Simulation summary

Crystal & Space group & Case & Method & Remark & Adsorption energy of H$_{2}$O at a cation site [eV] & H$_{2}$O adsorption energy minus NH$_{3}$ adsorption energy on a metal/metalloid cation [eV] \\
\hline
Ti2O3 & Immm & (130) surface, on: cation & r2SCAN+U & with the H2O split & -1.09 & -0.04 \\